{"compound": "BaMg2AgSi", "space_group": "I4mm", "system": "(100)-oriented surface, 6.8 Å thin film", "method": "HSEsol", "calculated band gap [eV]": 0.00}